Simulation summary

According to r2SCAN+rVV10, Ga2Sr3O6 in P21 has a volumetric mass density of 4.73 g/cm^3, a decomposition energy ΔEd (compound minus competing phases) of 59 meV/atom and an E_coh of 5.30 eV/atom.